DFT results

| Compound | Symmetry | Method | D(E) averaged from about 0.4 eV below to about 0.4 eV above EF [states/eV per atom] |
|---|---|---|---|
| tungsten nitride (W₂N) | P6₃/mmc, no. 194 | rMS-RPBEl | 0.536 |